When calcium carbonate-IIIb is calculated with r2SCAN, the number of electrons in occupied 2p states per C atom is 1.4, the carbon 2p band centre (filled states only, valence band top at zero) is -5.93 eV, the number of electrons in occupied 2p states per O atom is 4.9 and the oxygen 2p band centre (filled states only, valence band top at zero) is -3.06 eV.

We ran r2SCAN on AcGa2Pd2Sc (P-3m1, No. 164) and found that its number of electrons in occupied 6d states per Ac atom is 2.0, its actinium 6d band centre (filled states only, Fermi level at zero) is -2.44 eV, its number of electrons in occupied 5f states per Ac atom is 0.4, its actinium 5f band centre (filled states only, Fermi level at zero) is -2.40 eV, its number of electrons in occupied 3d states per Sc atom is 1.8 and its scandium 3d band centre (filled states only, Fermi level at zero) is -2.10 eV.

We ran HSE06 on C2H5Li2NO6S (Pna21, No. 33) and found that its theoretical bandgap is 7.3 eV.

We ran r2SCAN+U on InO8V3 (P1, No. 1) and found that its elastic constant C44 is 44.0 GPa, its elastic constant C55 is 34.1 GPa, its elastic constant C66 is 42.6 GPa, its elastic constant C14 is 2.3 GPa, its elastic constant C15 is -1.2 GPa and its elastic constant C16 is -0.8 GPa.